Computed values

(101) surface of α-cristobalite SiO₂ with 4.9 Q³ silanols/nm², band of the O-H stretch of weakly hydrogen-bonded OH bonded to Si (2 modes per cell) at the reacting site before the step O-SiMe3* + [AlMe2(OiPr)]2 → O-Al2Me3(OiPr)2* + SiMe4 (earlier: SiMe3(NMe2) binds at O-H and loses NMe2 as HNMe2), 1.6 nm² per periodic cell; GGA-PBEsol (remark: not checked against measurements); infrared intensity (per cell, field normal to the surface): 1.7 km/mol